formula & symmetry & system & method & result \\
\hline
LaRhAgGa₂ & Cmme, no. 67 & Li incorporated on the Ag sublattice, 1 in 6 & AM05 & density of states N(E) averaged over approximately E_F ± 0.4 eV 0.553 states/eV per atom \\
Sr₂AuZn₄Al₃ & P4̄m2, no. 115 & neutral vacant Sr site, 40-atom cell & DFT (PBEsol) & density of states N(E) averaged over approximately E_F ± 0.4 eV 0.432 states/eV per atom \\
Ba2PtSi & Amm2 & Rb substituting for Ba (next to 6 Ba, 3 Pt and 4 Si), 1 in 16 & hybrid DFT (HSE06) & density of states N(E) averaged over approximately E_F ± 0.4 eV 0.421 states/eV per atom \\
Nb₃WS₈ & Cm, no. 8 & - & SG4 & density of states N(E) averaged over approximately E_F ± 0.4 eV 0.554 states/eV per atom \\
Hf₂Bi₃Sb₃ & Cm, no. 8 & - & OFR2 & density of states N(E) averaged over approximately E_F ± 0.4 eV 0.483 states/eV per atom \\
Ru₆IrAg & P4/mmm, no. 123 & neutral vacant Ag site, 32-atom cell & r2SCAN+D3(BJ)-ATM & density of states N(E) averaged over approximately E_F ± 0.4 eV 1.206 states/eV per atom \\
ordered In₀.₅Ga₀.₅Cu & P4/mmm, no. 123 & - & DFT (PBEsol) & density of states N(E) averaged over approximately E_F ± 0.4 eV 0.318 states/eV per atom \\
KLi₆IrO₆ & R3̄m, no. 166 & - & rev-vdW-DF2 & density of states N(E) averaged over approximately E_F ± 0.4 eV 0.315 states/eV per atom; spin polarisation of the electronic states near the Fermi level -69.83 %; highest spin magnetic moment among all atomic sites 1.154 μB \\